Calculated properties

Task: estimate the r2SCAN result for cubic BaEuInNbO6 (space group F-43m).
Answer: valence band effective density of states Nv at 300 K 3.5e+21 cm^-3 and energy offset ΔE to the next same-spin valence band 0.00 eV

Task: estimate the r²SCAN+U result for LiCd2CrF8 (space group Cmmm).
Answer: valence band effective density of states Nv at 300 K 4.8e+20 cm^-3, energy offset ΔE to the next same-spin valence band 0.00 eV and absolute VBM↑–VBM↓ separation 1.58 eV

Task: estimate the r²SCAN+rVV10 result for Ni(NH3)4(SCN)2 (space group C2/m).
Answer: valence band effective density of states Nv at 300 K 1e+21 cm^-3, energy offset ΔE to the next same-spin valence band 0.36 eV and absolute VBM↑–VBM↓ separation 0.27 eV

Q: What does r2SCAN give for cubic barium silver copper fluoride (BaAg4Cu3F12) (space group Im-3)?
A: The valence band effective density of states Nv at 300 K is 2.2e+20 cm^-3, the energy offset ΔE to the next same-spin valence band is 0.00 eV and the absolute VBM↑–VBM↓ separation is 0.09 eV.

Q: What does r2SCAN give for Rb4YNp3O12 (space group Im-3m)?
A: The valence band effective density of states Nv at 300 K is 4.6e+20 cm^-3, the energy offset ΔE to the next same-spin valence band is 0.42 eV and the absolute VBM↑–VBM↓ separation is 1.26 eV.

Q: What does r2SCAN give for monoclinic RaPu(PO4)2 (space group C2/c)?
A: The valence band effective density of states Nv at 300 K is 9.8e+20 cm^-3, the energy offset ΔE to the next same-spin valence band is 0.00 eV and the absolute VBM↑–VBM↓ separation is 0.37 eV.

Task: estimate the r²SCAN+U+rVV10 result for orthorhombic rubidium titanium chloride (Rb3Ti2Cl9) (space group Cmc21).
Answer: valence band effective density of states Nv at 300 K 3.7e+20 cm^-3, energy offset ΔE to the next same-spin valence band 0.00 eV and absolute VBM↑–VBM↓ separation 1.79 eV

Q: What does r2SCAN give for triclinic sodium manganese titanium sulfide (NaMnTiS3) (space group P-1)?
A: The valence band effective density of states Nv at 300 K is 3.6e+20 cm^-3, the energy offset ΔE to the next same-spin valence band is 0.10 eV and the absolute VBM↑–VBM↓ separation is 0.08 eV.

Q: What does r²SCAN+U+rVV10 give for orthorhombic manganese fluoride (MnF5) (space group Pnma)?
A: The valence band effective density of states Nv at 300 K is 1.7e+20 cm^-3, the energy offset ΔE to the next same-spin valence band is 0.00 eV and the absolute VBM↑–VBM↓ separation is 0.42 eV.

Q: What does r2SCAN give for rhombohedral Pu2SeF4 (space group R-3m)?
A: The valence band effective density of states Nv at 300 K is 8.5e+19 cm^-3, the energy offset ΔE to the next same-spin valence band is 0.00 eV and the absolute VBM↑–VBM↓ separation is 1.32 eV.

Q: What does r²SCAN+rVV10 give for monoclinic C12H8Cl2N4Ni (space group P21/c)?
A: The valence band effective density of states Nv at 300 K is 3e+20 cm^-3, the energy offset ΔE to the next same-spin valence band is 0.00 eV and the absolute VBM↑–VBM↓ separation is 0.37 eV.

Task: estimate the r2SCAN result for RbCuUS4 (space group P-1).
Answer: valence band effective density of states Nv at 300 K 5.6e+20 cm^-3, energy offset ΔE to the next same-spin valence band 0.00 eV and absolute VBM↑–VBM↓ separation 0.01 eV

Q: What does r²SCAN+U give for CaMn(SeO4)2 (space group R-3)?
A: The valence band effective density of states Nv at 300 K is 4.5e+20 cm^-3, the energy offset ΔE to the next same-spin valence band is 0.05 eV and the absolute VBM↑–VBM↓ separation is 1.48 eV.

Task: estimate the r²SCAN+U+rVV10 result for Fr2NaVCl6 (space group Fm-3m).
Answer: valence band effective density of states Nv at 300 K 5.4e+20 cm^-3, energy offset ΔE to the next same-spin valence band 0.02 eV and absolute VBM↑–VBM↓ separation 0.78 eV

Q: What does r²SCAN+rVV10 give for triclinic potassium copper plutonium chloride (KCuPu2Cl8) (space group P-1)?
A: The valence band effective density of states Nv at 300 K is 7.6e+20 cm^-3, the energy offset ΔE to the next same-spin valence band is 0.00 eV and the absolute VBM↑–VBM↓ separation is 0.13 eV.

Q: What does r2SCAN give for monoclinic Cs3(SeO4)2 (space group C2)?
A: The valence band effective density of states Nv at 300 K is 8.4e+20 cm^-3, the energy offset ΔE to the next same-spin valence band is 0.01 eV and the absolute VBM↑–VBM↓ separation is 0.08 eV.